DFT results

When a C atom (bonded to 2 H, N and C; one of 2 alike) of gaseous (diethylamino)silane (SiH3(NEt2)) (isolated molecule) is calculated with RPBE ΔSCF on r2SCAN+rVV10 geometries, the C 1s binding energy (referenced to the vacuum level, calibrated to one measured line) is 291.30 eV and the C 1s BE shift from C with 4 bonded H neighbors in CH4 vapor is 0.46 eV.
When the reaction cyclo[C(CH3)CH2CH2CHCH]* → MeCpH* + H* on Ir(211) (MeCpH: 1-methylcyclopentadiene) is calculated with RPBE//rev-vdW-DF2 (remark: not checked against measurements), the energy of reaction with all species adsorbed separately is -0.60 eV.
When an isolated pair of neutral I and Ir atoms (lowest electronic state found, head-on collision, by centre-of-mass energy) is calculated with scalar-relativistic ωB97M-V (remark: not checked against measurements; lacks spin-orbit coupling, which matters here), the distance of closest approach r0 at E = 1 eV is 1.967 Å, the distance of closest approach r0 at E = 3 eV is 1.889 Å, the distance of closest approach r0 at E = 10 eV is 1.731 Å, the distance of closest approach r0 at E = 30 eV is 1.528 Å and the distance of closest approach r0 at E = 100 eV is 1.270 Å.
When wurtzite Al0.67Sc0.33N with Y on 16.7% of the cation sites ((0001) film at +1% biaxial strain, one quasi-random Al24Sc16Y8N48 cell, single domain) is calculated with DFT (LDA) (remark: not checked against measurements), the e33 is 3.75 C/m², the e31 is -0.90 C/m², the e15 is -0.17 C/m² and the clamped-film piezoelectric coefficient e31,f is -4.45 C/m².
When interstitial Si in Ni2Si (space group Pnma) (Si-Si dumbbell on Si's site, oriented about ⟨201⟩) is calculated with r2SCAN + dilute-defect thermodynamics (remark: not checked against measurements), the apparent activation energy of defect formation at 300 °C in the perfectly stoichiometric compound is 4.82 eV, the effective defect formation energy E_f,eff from the local Arrhenius slope of concentration at 300 °C, off-stoichiometric with 0.2 at.% excess Ni is 5.40 eV and the effective defect formation energy E_f,eff from the local Arrhenius slope of concentration at 300 °C, off-stoichiometric with 0.2 at.% excess Si is 3.08 eV.
We ran RPBE on V_Ti-mediated In_Ti diffusion in C54 TiSi2 (path: the lowest for long-range travel along one line) (remark: not checked against measurements) and found that its migration energy ΔEm is 3.81 eV.
We ran transition-state theory on rev-vdW-DF2//r2SCAN+rVV10 on the reaction O-H* + Ru(EtCp)2 → O-Ru(EtCp)* + EtCpH (Ru(EtCp)2 = bis(ethylcyclopentadienyl)ruthenium) at a full inhibitor layer of 3-hexyne (bound by hexyne + H* → C6H11*; 2.5 per nm²), less one molecule per cell, on amorphous HfO2 with 6.7 OH per nm² (1.19 nm² cell, gas at 10 Pa) (remark: not checked against measurements; crowded by its periodic images; from a constrained structure, not a true saddle; one patch of a glass that a learned potential made; with estimated vibrations) and found that its Arrhenius activation energy for reaction from the adsorbed state (250 °C) is 2.31 eV and its decadic logarithm of the rate coefficient in s⁻¹ for reaction out of the adsorbed state at 250 °C is -9.8.
When gaseous Mo(CH3O)(OH)F2 is calculated with ωB97M-V//ωB97X-D3(BJ), the spin multiplicity M of the ground electronic state is 3.
When Cd-site Sb in greenockite (CdS) is calculated with DFT-HSE06 (remark: a charge may not be stable), the full width at half maximum of the emission band at 300 K for electron capture at charge +2 is 0.41 eV.
When the reaction Si-C + CH3OH → Si-OCH3 + H-C of one molecule with one Si-C bond in hydrogenated amorphous silicon carbonitride (SiCN:H) with 39% H (modelled as Si36N22C28H54) (at one 1.89 Å bond picked for a low product, with the attacked Si bonded to 1 H, 1 N and 2 C, and the leaving C to 1 H and 3 Si at angles of 90°, 110° and 146° to the bond) is calculated with r2SCAN+rVV10 (remark: not checked against measurements; the glass is a bond-switching model), the pre-reaction complex (PRC) formation energy from the free gas molecule and the empty glass host is -0.59 eV.
We ran B3LYP-D4/C-PCM on the second intermediate in the aqueous cleavage of the Hf-N bond of Hf(NH2)3-NHHf(NH2)3 (a cluster model of a nitrogen-rich nitride of Hf) by H2O2 (keeping its O-O bond) (3 further explicit waters, etchant at 1 mol/L, a path on which the metal first binds the new group; at this point: with the bond whole and a new group other than water on the metal) and found that its d(Hf–N) for the bond to the leaving group is 2.319 Å.
We ran r2SCAN on HSE06 geometries on a vacancy–Cu defect pair (V_Zn–Cu_Zn) in wurtzite ZnO (space group P63mc) (charge 0, spin 3/2, about C1 symmetry, nucleus: Cu with 4 O at 1.82 to 1.94 Å, part of the defect and with the most spin) (remark: not checked against measurements; another electronic state than HSE06's; sensitive to the k-mesh; rough, as it's sensitive to the k-mesh) and found that its nuclear quadrupole coupling constant e²qQ/h of ⁶³Cu is 32.1 MHz.
When the densely packed steps that alternate between A and B on the (0001) facet of Ti (space group P63/mmc) (unreconstructed, one layer high, from the vicinal (01-19) surface with terraces 11.3 Å wide, mean of two alternating steps, mean over the Ti atoms with 7 neighbours within 3.41 Å) is calculated with DFT-PBEsol, the displacement u⊥ from the bulk lattice site (normal to the vicinal plane, positive outwards) is -0.23 Å, the mean signed deviation of bond lengths from their bulk values is -3.0 % and the centre of gravity of the occupied d states referenced to the Fermi energy is -1.00 eV.
We ran DFT-r2SCAN on brittle cleavage along a (100) sheet of Sb solutes occupying Cu lattice sites in Cu (space group Fm-3m) (3.92 Sb per nm² or 1 per 4 primitive cells of the plane, neutral cell, cut between atomic planes 1.79 Å apart) (remark: this method missed its lab check) and found that its change in relaxed work of separation per Sb atom (bulk-to-surface segregation energy, negative if embrittling) is -1.96 eV and its relaxed (W_sep − W_sep,pure)/W_sep,pure is -35.3 %.
When a-In-Ga-Zn-O (In:Ga:Zn = 10:1:1) containing an O_i defect (at a site where it rests at charge 0 as a peroxide ion, with O bonded to In at 2.09 Å, In at 2.24 Å, and O bonded to Zn at 2.06 Å, In at 2.14 Å) is calculated with DFT-HSE06 (remark: a learned potential made the glass; not checked against measurements, and a related check on crystals missed; the RPA puts such levels lower in energy; one site in one model), the (0/−2) charge transition level below the CBM is 0.76 eV.
When MoI4/SiH2Cl2 thermal ALD of Mo3Si (MoI4 dosed first) on Si-terminated Mo3Si(110) (doses: 10 Pa for 2 s then 100 Pa for 10 s, with 5 s purges) is calculated with a mean-field microkinetic model on rev-vdW-DF2 (worse than guessing on published processes) (remark: this model missed its lab check; growth from the precursor alone may be false; some by-products' volatility is assumed; by-products leave only because the model's crowding weakens their binding; unlimited, CVD-like growth from an endless supply of gas, off the film's composition, with solid MoI2 favoured), the net growth per cycle (GPC) of Mo at 300 °C is 320 atoms/nm² and the net growth per cycle (GPC) of Si at 300 °C is 630 atoms/nm².
We ran ωB97X-D3(BJ) on gaseous GeF4(SMe2) (name: (dimethyl sulfide)tetrafluorogermanium) and found that its Hirshfeld charge of the germanium atom is 0.61 e, its min. signed Hirshfeld charge on one F atom is -0.25 e, its most positive Hirshfeld charge on a single F atom is -0.23 e and its Hirshfeld charge on the dimethyl sulfide ligand is 0.32 e.
When an adlayer of atomic Si on Si-terminated Mo5Si3(110) (1.01 nm² cell) is calculated with r2SCAN+rVV10//rev-vdW-DF2 (remark: not checked against measurements), the average formation energy per adsorbate with respect to SiH4 and H2 gases, 17.9 adsorbates/nm² is 0.01 eV.
When a Ga atom (bonded to 4 O; 2.68 Å from the defect) at interstitial H (charge -1; as H on metal; nearest metals Ga at 1.5 Å, Ga at 2.7 Å, Ga at 2.9 Å, Ga at 3.1 Å and Ga at 3.4 Å) in amorphous Ga2O3 is calculated with LAK on r2SCAN geometries (remark: such values missed their lab check; a learned potential made the glass; usually not the lowest form at this charge), the ⁷¹Ga quadrupolar coupling constant C_Q is 22.7 MHz.
We ran DFT-PBEsol on Si substituting for Mo at the Σ3 (111)[1-10] symmetric tilt grain boundary in bcc Mo (one Si atom per 0.17 nm² of boundary, pulled along its normal at 0 K with the lateral lattice held, 30-site bicrystal 4.5 Å across at its narrowest with boundaries 14 Å apart, strain counted from the clean bicrystal's length, tension positive) (remark: not fully relaxed) and found that its normal stress at 14.25% strain is 21.7 GPa and its normal stress at 15% strain is 18.8 GPa.
When the self-trapped-hole peroxide state (q = +2) in low-density amorphous InGaZnO4 (ρ = 5.53 g/cm³) (Fermi level at the conduction band minimum, against the perfect film) is calculated with HISS (remark: a learned potential made the glass; not checked against measurements, and a related check on crystals missed), the standard deviation over sites at the top of the valence band of the formation energy (charge +2) is 0.36 eV.
When Ge-doped polar orthorhombic (Pca2_1) ZrO2 with Ge on 3.12% of the cation sites and uncompensated vacancies on 1.56% of the O sites (stress-free, one quasi-random Zr31GeO63 cell, single domain, axis 1 the long one and 3 along the polarization as counted from fluorite) is calculated with DFT-r2SCAN (remark: not checked against measurements), the elastic tensor component C11 is 335 GPa, the elastic tensor component C22 is 358 GPa, the elastic tensor component C33 is 352 GPa, the elastic tensor component C23 is 114 GPa, the elastic tensor component C13 is 92 GPa and the elastic tensor component C12 is 124 GPa.
When the reaction O-H* + MoCl5 → O-MoCl4* + HCl at a full inhibitor layer of butyl(dimethylamino)dimethylsilane (bound by SiMe2(nBu)(NMe2) + H* → SiC6H15* + C2H7N; 2.7 per nm²), less one molecule per cell, on amorphous Al2O3 with 7.2 OH/nm² (1.11 nm² cell) is calculated with rev-vdW-DF2//r2SCAN+rVV10 (remark: not checked against measurements; one patch of a glass that a learned potential made; the reference layer relaxed to a lower form; the separated products may be too high; the slab has a lower form), the overall reaction energy, separated reactants to separated products is -0.44 eV.
We ran r2SCAN+rVV10 on pseudomorphic Ag/Zn(0001) (3 monolayers) and found that its work function is 4.95 eV, its shortest distance between the first layer and substrate Zn atoms is 2.88 Å, its Bader charge q per atom, first atomic layer is -0.05 e, its top-layer spin magnetic moment per atom (Hirshfeld, absolute value) is 0.00 Bohr magnetons and its d-band center of the top layer relative to the Fermi level is -4.80 eV.